Simulation summary

hydroxylated m-HfO$_{2}$($\bar{1}$11) (2.3 terminal OH and 2.3 μ-OH per nm²), band of the Hf-O stretch of OH bonded to two Hf (mixed with the skeletal bend at Hf bonded to three Cl and three O; one mode per cell) at the reacting site before the step O-HfCl3* + H2O → O-HfCl2(OH)* + HCl (earlier: HfCl4 binds at O-H and loses Cl as HCl), simulation cell of 1.3 nm² / r2SCAN+rVV10 (remark: not checked against measurements; less sure, as it couples to atoms that were held) / IR intensity per cell from the dynamic dipole normal to the surface 4.2 km/mol
amorphous Si$_{3}$N$_{4}$ with surface densities of 4.3 NH$_{2}$ and 4.3 NH per nm², reaction N-H* + HfCp2Me2 → N-Hf(C5H5)2Me* + CH4 (HfCp2Me2 = bis(cyclopentadienyl)dimethylhafnium) at a full inhibitor layer of butanal (bound by butanal → C4H8O*; 0.9 per nm²), cell footprint 1.16 nm², gas pressure set to 10 Pa / transition-state theory on HSE06-D3(BJ)//r2SCAN+rVV10 (remark: not checked against measurements; its edge-sharing tetrahedra may be unusually reactive; one patch of a glass that a learned potential made; the slab has a lower form; with estimated vibrations) / log10(r$_{net}$ / s⁻¹) per site at 150 °C, competing reactions neglected -2.3 / log10(r$_{net}$ / s⁻¹) per site at 250 °C, competing reactions neglected -2.4 / log10(r$_{net}$ / s⁻¹) per site at 350 °C, competing reactions neglected -2.5